First-principles data

1. Al₂Cu₄Ni [No. 107]: DFT-PBEsol calculated electronic band gap 0.00 eV
2. SnCdPb₄S₆ [No. 10]: optB86b-vdW calculated electronic band gap 0.00 eV
3. cesium hexafluorostannate [No. 225]: HSE06@PBE calculated electronic band gap 8.06 eV
4. Sc₃As₂Se [No. 164], same cell size and shape as Sc₃As₂S: LDA+SOC calculated electronic band gap 0.00 eV